{"compound": "SnSSe", "space_group": "I212121", "method": "DFT-r2SCAN", "Voigt–Reuss–Hill shear modulus [GPa]": 8.40, "Young's modulus (Voigt–Reuss–Hill average) [GPa]": 21.10, "Hill-averaged Poisson ratio": 0.257, "aggregate compressional wave velocity V_P [km/s]": 2.488, "transverse wave speed c_T in a polycrystalline solid [km/s]": 1.424}
{"compound": "AuCuInGaTe2Se2", "space_group": "P1", "method": "DFT-PBEsol", "Voigt–Reuss–Hill shear modulus [GPa]": 20.69, "Young's modulus (Voigt–Reuss–Hill average) [GPa]": 55.48, "frequency of the highest optical mode at Γ in the computed cell [cm⁻¹]": 227.8, "alloy formation enthalpy from the I-4 parent compounds AuCuInGaTe4 and AuCuInGaSe4 [meV atom⁻¹]": 8.156, "Hill-averaged Poisson ratio": 0.341, "aggregate compressional wave velocity V_P [km/s]": 3.584}
{"compound": "Ta6IrPd", "space_group": "I4/mmm", "method": "PET-OMat-S (machine-learned potential)", "Voigt–Reuss–Hill shear modulus [GPa]": 56.68, "Young's modulus (Voigt–Reuss–Hill average) [GPa]": 155.8, "stiffness matrix element C11 [GPa]": 307.5, "stiffness matrix element C12 [GPa]": 143.0, "stiffness matrix element C13 [GPa]": 174.3, "stiffness matrix element C33 [GPa]": 257.4}
{"compound": "TiCuAl", "space_group": "P4/nmm", "method": "MACE-MPA-0 (machine-learned potential)", "Voigt–Reuss–Hill shear modulus [GPa]": 59.92, "Young's modulus (Voigt–Reuss–Hill average) [GPa]": 155.9, "stiffness matrix element C11 [GPa]": 181.4, "stiffness matrix element C12 [GPa]": 79.50, "stiffness matrix element C13 [GPa]": 118.0, "stiffness matrix element C33 [GPa]": 193.1}
{"compound": "CaCu2SiTe4", "space_group": "I-42m", "method": "DFT-HSE06", "remark": "doubtful: the cell is unstable against strain in DFT", "Voigt–Reuss–Hill shear modulus [GPa]": 11.57, "Young's modulus (Voigt–Reuss–Hill average) [GPa]": 31.83, "stiffness matrix element C11 [GPa]": 63.48, "stiffness matrix element C12 [GPa]": 43.83, "stiffness matrix element C13 [GPa]": 36.72, "stiffness matrix element C33 [GPa]": 41.02}
{"compound": "Ga2AlPAs2", "space_group": "I-4m2", "method": "GFN1-xTB (tight binding)", "Voigt–Reuss–Hill shear modulus [GPa]": 31.35, "Young's modulus (Voigt–Reuss–Hill average) [GPa]": 80.47, "stiffness matrix element C11 [GPa]": 110.2, "stiffness matrix element C12 [GPa]": 29.33, "stiffness matrix element C13 [GPa]": 47.14, "stiffness matrix element C33 [GPa]": 89.74}
{"compound": "ScRu2P2", "space_group": "I4/mmm", "method": "MACE-MPA-0 (machine-learned potential)", "Voigt–Reuss–Hill shear modulus [GPa]": 60.45, "Young's modulus (Voigt–Reuss–Hill average) [GPa]": 161.9, "stiffness matrix element C11 [GPa]": 287.5, "stiffness matrix element C12 [GPa]": 114.6, "stiffness matrix element C13 [GPa]": 116.3, "stiffness matrix element C33 [GPa]": 245.8}
{"compound": "MgCd2Zn2Se5", "space_group": "R3m", "method": "PET-MAD-S 1.6 (machine-learned potential)", "Voigt–Reuss–Hill shear modulus [GPa]": 19.98, "Young's modulus (Voigt–Reuss–Hill average) [GPa]": 53.14, "stiffness matrix element C11 [GPa]": 78.70, "stiffness matrix element C12 [GPa]": 39.37, "stiffness matrix element C13 [GPa]": 33.90, "stiffness matrix element C33 [GPa]": 97.48}